Simulation summary

Task: estimate the DFT (PBEsol) result for a neutral Al-site vacancy in In3AlN4 (Pmm2) (32-atom supercell).
Answer: total magnetic moment per cell 3 μ_B and largest atomic spin magnetic moment 0.518 μ_B

Q: What does DFT (PBEsol) give for HfRuGa (P-62m)?
A: The N(E) within ~0.2 eV of E_F is 0.297 states/eV per atom.

Task: estimate the DFT (PBEsol) result for an Ag substitutional on Zn (next to 2 Pd and 10 Zn) in PdZn8 (I4/mmm) (1 of 24 replaced).
Answer: N(E) within ~0.4 eV of E_F 0.243 states/eV per atom

Task: estimate the HSE06 hybrid DFT result for Ti9Ge2Te16 (R3m) (distant pair).
Answer: N(E) within ~0.4 eV of E_F 0.354 states/eV per atom

Task: estimate the HISS+SOC result for a P substitutional on As (site 1 of 2) in Cd2Sn2As3Sb (C2) (1 of 12 replaced).
Answer: calculated widest band gap in the vicinity of the Fermi level 0.328 eV and calculated E_gap (HOMO-LUMO) 0.328 eV

Task: estimate the PET-OMat-S (machine-learned potential) result for CaAu2Al (Pnma) (remark: without LO-TO splitting).
Answer: maximum zone-center phonon frequency (no LO-TO splitting) 286 cm⁻¹

Task: estimate the r²SCAN+rVV10 result for an As substitutional on Se (site 2 of 3) in TiMoSe3Te (P3m1) (1 of 12 replaced).
Answer: substitution energy 1.35 eV

Q: What does r²SCAN+D3(BJ) give for VSnS2Se2 (P-3m1)?
A: The N(E) within ~0.4 eV of E_F is 0.316 states/eV per atom, the spin polarization near the Fermi level is 82.22 % and the largest atomic spin magnetic moment is 1.369 μ_B.

Task: estimate the SevenNet-0+D3(BJ) (machine-learned potential) result for a Bi substitutional on P in K2BaMgP2O8 (P-3m1) (1 of 6 replaced).
Answer: substitution energy 8.47 eV

Q: What does N12 give for CaMgAgInSe4 (I-4)?
A: The calculated band gap is 1.39 eV.

Task: estimate the HSE06 hybrid DFT result for the Al4PAsSb2 (11-20) surface (P3m1) (6.2 Å thick layer).
Answer: ionization energy 5.55 eV

Task: estimate the HSE06 hybrid DFT result for Sr3PbCu2O4F4 (Amm2).
Answer: calculated band gap 0.00 eV

Q: What does DFT-LDA give for Sc10Sn3Sb3 (P31m)?
A: The N(E) within ~0.4 eV of E_F is 0.875 states/eV per atom.

Q: What does DFT-LDA give for a W substitutional on Mo in TiMoN2 (P6_3/mmc) (1 of 8 replaced) (remark: doubtful: it includes the strain energy of another functional's geometry)?
A: The substitution energy is 0.06 eV.

Task: estimate the vdW-DF3-opt1 result for Ru3Ir (P6_3/mmc) (remark: doubtful: it includes the strain energy of another functional's geometry).
Answer: E_f -0.05 eV/atom

Task: estimate the MS1 result for Mg2Al2Se5 (P-3m1).
Answer: calculated widest band gap in the vicinity of the Fermi level 2.019 eV and calculated E_gap (HOMO-LUMO) 2.019 eV